Calculated properties

gaseous GaH2(OtBu)⁻, doublet, anion of: (tert-butoxo)dihydridogallium / ωB97X-D3(BJ) / OtBu Hirshfeld spin population: 0.10